First-principles data

- Re2YSiC [Cmcm, #63], +1.5% uniaxial strain along [100], other dimensions held: PET-OMat-S (machine-learned potential) energy relative to the unstrained structure 2.910 meV/atom, applied uniaxial stress (σ > 0 for tension) 3.932 GPa
- CuZnO2 [P3m1], +1.12% shear strain between [1-100] and [0001]: SevenNet-0 (machine-learned potential) energy relative to the unstrained structure 0.101 meV/atom, stress in shear 0.245 GPa
- In6GaP5As2 [I4mm], +1.6% biaxial strain in the (001) plane: r²SCAN energy relative to the unstrained structure 3.353 meV/atom, average in-plane stress (tensile positive) 1.676 GPa
- ZnCdSSe [P3m1, #156], +3% biaxial strain in the (11-20) plane, other dimensions held: MACE-MPA-0 (machine-learned potential) energy relative to the unstrained structure 15.87 meV/atom, average in-plane stress (tensile positive) 3.147 GPa